Calculated properties

[optB88-vdW//rev-vdW-DF2] step from cyclo[CCCH₂CH₂CCHCHCH₂]* and O* (initial state) to cyclo[CCCH₂CHCCHCHCH₂]* and OH* (final state) on the Rh(211) facet (remark: the same calculation in rev-vdW-DF2 missed its lab check): activation barrier from the separately adsorbed reactants = 1.28 eV
[r²SCAN + Landauer transport] Ru solute at the Σ9 (221)[11̄0] STGB in bcc Mo, on Mo sites, solute coverage 1.12 atoms/nm² (remark: this method missed its lab check on pure metals' clean boundaries; may not be converged): specific resistance added to the clean boundary's = -0.003 fΩ m², specific resistance = 0.891 fΩ m², mean electron reflection probability = 51.6 %, Landauer conductance per area = 0.5790 ×10¹⁵ S/m²
[ωB97M-V//r²SCAN+rVV10 with a CCSD(T) cluster correction] Si(111) terminated with one H per outermost Si atom, etch step (*Si)GeH3 → *SiH + GeH2(g) (GeH2 leaving), surface unit cell of 1.15 nm² (remark: r2SCAN+rVV10 missed its lab check on barriers; a lower path may exist; the products lie above the transition state; the saddle covers only part of the step): activation barrier = 1.58 eV, overall barrier (largest rise from any state to a later one, desorption included) = 2.13 eV
[r²SCAN with semicore states] a-In–Ga–Zn–O with cation ratio In:Ga:Zn = 4:2:3, Ga atom (bonded to 4 O at 1.80 to 1.86 Å), undefected host, quenched structure no. 5 (remark: such values missed their lab check; a learned potential made the glass): quadrupole coupling C_Q of ⁷¹Ga = 11.0 MHz
[ωB97M-V//ωB97X-D3(BJ)] gaseous Zr(NMe2), name: (dimethylamido)zirconium (remark: a ground state's spin is unsure): electronic energy of the quartet relative to the doublet = 0.33 eV
[rev-vdW-DF2] conversion of MoO₂Cl₂* and H* to MoO₂Cl* and HCl* on the mixed Mo–N termination of β-Mo₂N(001) (remark: this method missed its lab check; probably too high; only an estimate, as no saddle converged): activation barrier from the separately adsorbed reactants = 2.45 eV
[PBEsol] SrTiO₃ in its perovskite form, epitaxial (110) film, -0.5% misfit strain, single-domain P1 phase, pseudocubic frame with a ≤ b, at 0 K and constant strain (remark: the same calculation in r2SCAN+rVV10 missed its lab check; a very soft mode makes the permittivity uncertain normal to the film; functionals disagree on whether it's polar; the cell is polar, so this may be a frozen ferroelectric's response; its symmetry isn't settled; omits the quantum motion that keeps real SrTiO3 non-polar): lowest principal static permittivity = 270, middle principal static permittivity = 820, highest principal static permittivity = 1080
[HSE06 on r²SCAN geometries] amorphous InGaZnO4, O atom (bonded to 2 In, 1 Ga and 1 Zn; 3.46 Å from the defect) at interstitial H (charge +1; as a hydroxyl; nearest metals Ga at 2.5 Å, Zn at 2.6 Å, Zn at 2.7 Å, In at 2.7 Å and Zn at 3.1 Å) (remark: such values missed their lab check; a learned potential made the glass): quadrupole coupling C_Q of ¹⁷O = 3.86 MHz
[rev-vdW-DF2] reaction H2* → 2 H* on Si-terminated CoSi2(111) precovered with 13.5 Si per nm², 1.12 nm² surface supercell (remark: this method missed its lab check on clean surfaces' barriers; the saddle has no imaginary mode on a rigid slab): activation barrier from the adsorbed reactant = 0.67 eV, reverse activation barrier from the separately adsorbed products = 1.38 eV, energy of the transition state relative to the gas-phase reactant = 0.60 eV
[r²SCAN + harmonic transition-state theory] nickel monoaluminide (Pm3̄m, No. 221), Ar interstitial migration, p(Ar) = 1 bar, dilute-solution approximation, compound formation neglected (remark: not checked against measurements; the small cell strains the interstitial, raising its energy; the small cell strains the saddle, raising its energy): log10 of the permeability in atoms/(m s) (100 °C) = -146.6, log10 of the permeability in atoms/(m s) (400 °C) = -74.3, log10 of the permeability in atoms/(m s) (800 °C) = -40.8
[LAK on r²SCAN geometries] a-In–Ga–Zn–O with cation ratio In:Ga:Zn = 1:1:2, O atom (bonded to 1 Ga and 2 Zn at 1.80 to 1.93 Å), undefected host, quenched structure no. 4 (remark: such values missed their lab check; a learned potential made the glass): quadrupole coupling C_Q of ¹⁷O = 4.31 MHz
[LAK on r²SCAN geometries] 3C polytype of SiC (F-43m) with arsenic substituting for 6.25% of the carbon at a dopant density of 3.0×10²¹ cm⁻³, neutral dopants arranged periodically, fixed undoped r2SCAN cell, without spin-orbit interaction (remark: not checked against measurements): shift of the valence band edge on doping (aligned at the host's cores) = 0.153 eV, spectral weight kept by the valence band edge = 84 %, share of the valence band edge on As = 14 %, shift of the conduction band edge on doping (aligned at the host's cores) = -0.286 eV, spectral weight kept by the conduction band edge = 98 %, share of the conduction band edge on As = 4.1 %
[r²SCAN+rVV10//rev-vdW-DF2] reaction SiF* + H* → HF* + Si* on W(110) (remark: not checked against measurements): reaction energy (each species adsorbed separately) = 2.12 eV
[HSE06] Si2ON2 (Cmc21), C on N's site (remark: the carriers may be the host's own; a charge may not be stable; not checked against measurements): highest stable charge = 1 e
[r²SCAN+rVV10] fluorinated α-Al₂O₃ (0001) surface with an F coverage of 10.2 nm⁻², ligand transfer F* + Hacac → acac* + HF, which hands acac to a top Al atom (originally bonded to 2 O and 2 F), surface unit cell of 1.37 nm² (remark: the starting site has a lower form): zero-point correction to the activation barrier (from the adsorbed state) = -0.13 eV, zero-point correction to the transition-state energy (relative to the separated reactants) = -0.04 eV, zero-point correction to the adsorption energy before reaction = 0.09 eV, zero-point correction to the reaction energy (from the separated reactants to the separated products) = -0.03 eV
[LAK on r²SCAN geometries] ZnO (P63mc) with Mo on 2.08% of the Zn sites (8.8×10²⁰ cm⁻³), periodic array of neutral dopants, at the undoped r2SCAN lattice, no spin-orbit coupling (remark: not checked against measurements): mean energy of the lowest majority-spin Mo d level in the conduction band (above the valence band edge) = 3.17 eV, bottom of the lowest majority-spin Mo d level in the conduction band (above the valence band edge) = 3.01 eV, top of the lowest majority-spin Mo d level in the conduction band (above the valence band edge) = 3.23 eV, filling of the lowest majority-spin Mo d level in the conduction band = 0.0 %, share on Mo of the lowest majority-spin Mo d level in the conduction band = 55 %
[r2SCAN] Hf₀.₅Zr₀.₅O₂ in the tetragonal P42/nmc phase with 6.25% germanium substitution on the cation sublattice, lattice-matched to the polar phase's (111) plane under 0% biaxial strain, own minimum-energy orientation, cation disorder from a single Hf₁₅Zr₁₅Ge₂O₆₄ SQS (remark: not checked against measurements; the tetragonal cell is distorted, and is tetragonal only on average): shortest edge of the pseudocubic cell = 5.056 Å, middle edge of the pseudocubic cell = 5.083 Å, longest edge of the pseudocubic cell = 5.260 Å
[CCSD(T)//ωB97X-D3(BJ)] gas-phase dissociation HfCpCl → HfCl + Cp (remark: not checked against measurements; a ground state's spin is unsure): bond dissociation energy at 0 K = 4.58 eV
[a collision-limit estimate on r²SCAN-D4//PBE0-D3(BJ)] gas-phase reaction [Al(vinyl)Cl2]2 → 2 Al(vinyl)Cl2 (remark: not checked against measurements): log10 of an upper bound on the high-pressure rate constant in s⁻¹ (200 °C) = 6.1, log10 of an upper bound on the high-pressure rate constant in s⁻¹ (300 °C) = 8.4, log10 of an upper bound on the high-pressure rate constant in s⁻¹ (400 °C) = 10.1
[RPBE//rev-vdW-DF2] CH₃C(N)N_ads on cobalt (0001) (remark: the same calculation in rev-vdW-DF2 missed its lab check): formation energy (against CH4(g), NH3(g) and H2(g)) = 3.84 eV
[transition-state theory on r²SCAN+rVV10] a-HfO₂ (6.7 OH/nm²), reaction Hf(NMe2)4 → HfC8H24N4(H)* (in which the surface's O-H bond parts, with what it took from the surface in brackets; Hf(NMe2)4 = tetrakis(dimethylamido)hafnium) at a full inhibitor layer of ethanol (bound by EtOH + OH* → C2H5O* + H2O; 5.9 per nm²), less one molecule per cell,, at a gas pressure of 10 Pa, in a 1.19 nm² simulation cell (remark: not checked against measurements; one patch of a glass that a learned potential made; with estimated vibrations): log10 of the prefactor of the reaction from the adsorbed state in s⁻¹ (250 °C) = 9.9, log10 of the rate constant of the reaction from the adsorbed state in s⁻¹ (250 °C) = 3.6
[scalar-relativistic r²SCAN] an isolated pair of neutral Rb and Rh atoms, lowest electronic state found, spin-unrestricted: expectation value of S² (0.3 Å apart) = 0.00, expectation value of S² (0.35 Å apart) = 2.00, expectation value of S² (0.4 Å apart) = 1.00, expectation value of S² (0.45 Å apart) = 2.00, expectation value of S² (0.5 Å apart) = 2.00, expectation value of S² (0.6 Å apart) = 0.58
[r2SCAN] a-In–Ga–Zn–O with cation ratio In:Ga:Zn = 10:1:1, 12 non-hydroxyl O atoms (those within 4 Å of the defect) at interstitial H (charge -1; as a hydroxyl; nearest metals In at 2.6 Å, Ga at 2.7 Å, In at 2.7 Å, In at 3.1 Å and Zn at 3.2 Å) (remark: not checked against measurements; a learned potential made the glass; metals trap two of the electrons, and in HSE06 such forms are almost never as stable as charge +1; includes a lasting rearrangement of the glass; without the cell's charged background, about 0.2 eV higher per unit of positive charge): mean initial-state O 1s binding-energy shift (relative to the same atoms without the defect) = -0.02 eV
[PBEsol] L12 NbRu₃, crystal structure from r2SCAN: ballistic conductance per area (across the (001) plane) = 1.53 ×10¹⁵ S/m², ballistic conductance per area (across the (110) plane) = 1.53 ×10¹⁵ S/m², ballistic conductance per area (across the (111) plane) = 1.56 ×10¹⁵ S/m²
[HISS] beta-trisilicon tetranitride (P6₃/m, No. 176), Si-site Ir (IrSi), net spin moment: 1 μB for charge -2, 0 μB for charge -3, metastable defect configuration for charge -2 (remark: the spin is unsure; such values missed their lab check): vertical emission energy if radiative (electron capture at charge -2) = 0.65 eV, vertical photoionization energy (electron release from charge -3) = 3.26 eV, vertical emission energy if radiative (hole capture at charge -3) = 3.37 eV, vertical photoionization energy (hole release from charge -2) = 5.98 eV
[ωB97M-V//ωB97X-D3(BJ)] gaseous BOBr, name: bromooxoboron: Br 4p share of the orbital emptied by vertical ionization = 58 %, O 2p share of the orbital emptied by vertical ionization = 40 %, root-mean-square radius of the orbital emptied by vertical ionization = 1.8 Å
[r²SCAN+rVV10] 16-formula-unit anatase TiO₂ supercell with 1 Te substituted for Ti, stress-free, space group C2, the ideal anatase cell's axes a ≤ b (remark: this method missed its lab check; functionals give different space groups): soft-mode frequency along a = 234 cm-1, soft-mode frequency along b = 234 cm-1, soft-mode frequency along c = 53 cm-1
[transition-state theory on rev-vdW-DF2//r²SCAN+rVV10] bare (0001) face of ruthenium, reaction Ti(NMe2)4 → Ti(NMe2)3* + NMe2* (Ti(NMe2)4 = tetrakis(dimethylamido)titanium) at a full inhibitor layer of butanethiol (bound by BuSH → C4H9S* + ½ H2; 5.7 per nm²), less one molecule per cell,, at a gas pressure of 10 Pa, in a 1.57 nm² simulation cell (remark: not checked against measurements; from a constrained structure, not a true saddle; with estimated vibrations): log10 of the rate constant of the reaction from the adsorbed state in s⁻¹ (250 °C) = -42.3
[transition-state theory on r²SCAN+rVV10] bare (111) face of copper, HfCl4 adsorbed on a full inhibitor layer of butylphosphonic acid (bound by BuPO3H2 → PC4H10O3* + ½ H2; 5.4 per nm²), at a gas pressure of 10 Pa, in a 1.48 nm² simulation cell (remark: not checked against measurements; with estimated vibrations): log10 of the equilibrium fractional coverage by the intact molecule, ignoring reactions (250 °C) = -10.4
[rev-vdW-DF2] the reaction CH2CH* → CH2* + CH* on N-terminated ε-TaN(10-11) (remark: not checked against measurements): reaction energy (each species adsorbed separately) = -0.55 eV
[DD-r²SCAN] carbon (Fd3̄m, No. 227), C self-interstitial paired with a H interstitial (Cᵢ–Hᵢ), lowest-energy configuration for each charge state: relaxation volume (charge +1, Fermi level at the valence band top) = 12.5 Å³, relaxation volume (charge +1, Fermi level at the conduction band bottom) = 13.4 Å³, slope of the formation energy with tensile biaxial strain in the (001) plane (charge +1, Fermi level at the valence band top, minimum over orientations) = -807 meV/%, slope of the formation energy with tensile biaxial strain in the (001) plane (charge +1, Fermi level at the valence band top, maximum over orientations) = -350 meV/%, slope of the formation energy with tensile strain under uniaxial stress along [110] (charge +1, Fermi level at the valence band top, minimum over orientations) = -424 meV/%, slope of the formation energy with tensile strain under uniaxial stress along [110] (charge +1, Fermi level at the valence band top, maximum over orientations) = -147 meV/%
[r²SCAN + defect scattering theory] AlPt (P2₁3, No. 198), off-center O on the Al site (remark: not checked against measurements; only the initial slope, as a whole at.% may add far less; spin-orbit coupling would change it): residual resistivity in the dilute limit = 140 μΩ cm per at.%